First-principles data

- amorphous InGaZnO4, In atom (neighbours O at 2.13, 2.13, 2.18, 2.20, 2.23 and 2.37 Å; nearest metal Ga at 2.99 Å; 4.37 Å from the defect) at interstitial H (charge 0; as H on metal; nearest metals Zn at 1.7 Å, In at 2.2 Å, Ga at 2.7 Å, Ga at 3.1 Å and Ga at 3.2 Å): LAK on r²SCAN geometries (remark: a learned potential made the glass; the structure isn't a minimum in HSE06; the isotropic part lacks core polarization; this form is never the stable one in HSE06) ¹¹⁵In hyperfine tensor average (Axx + Ayy + Azz)/3 -29.7 MHz, ¹¹⁵In hyperfine interaction along the principal axis of weakest coupling -29.0 MHz, principal value of A(¹¹⁵In) with the second-largest magnitude -29.7 MHz, principal ¹¹⁵In hyperfine coupling constant of greatest magnitude -30.2 MHz